DFT results

CCSD(T)//ωB97X-D3(BJ) predicts that the electron-induced loss of a singly charged hydrogen cation from gas-phase AlH3(NH3) leaving neutral AlH2(NH3) and 2 free electrons (remark: not checked against measurements) has a thermochemical threshold at 0 K of 17.34 eV.